Ru2Si3 (Pbcn): calculated and measured properties

Band gap
- calculated, vdW-DF-cx: 0.54 eV
- calculated, r²SCAN0: 1.81 eV
- calculated, HSE: 1.09 eV
- calculated, BLYP: 0.51 eV
- calculated, MS2: 0.75 eV
- calculated, GGA-PBE: 0.55 eV
- calculated, r²SCAN: 0.66 eV
- calculated, SCAN: 0.63 eV
- calculated, BEEF-vdW: 0.55 eV
- calculated, GGA-PBEsol: 0.54 eV
- calculated, PBE0: 1.75 eV
- calculated, LAK: 0.75 eV
- calculated, DFT-LDA: 0.53 eV
- calculated, AM05: 0.55 eV
- measured: 0.7 eV (orthorhombic, bulk sample, from intrinsic conduction, high-temperature resistivity)
- measured: 1.1 eV (300 K)

Electron mass
- calculated, GGA-PBEsol: 1.3 m_e
- calculated, r²SCAN: 1.1 m_e
- measured: 3.9 m_e (orthorhombic, Hall mobility and Seebeck)